Computed values

crystal	space group	case	method	result	measured
TiSnS₃Se	Pm	two-dimensional crystal, 1-layer slab	rev-vdW-DF2	enthalpy of formation -0.80 eV per atom	-
WO3	P4/nmm	-	hybrid DFT (HSE06)	calculated max. energy gap near EF 1.711 eV; calculated energy gap between occupied and unoccupied states 1.711 eV	WO3 (phase not stated): band gap 2.7 eV (indirect, approximate)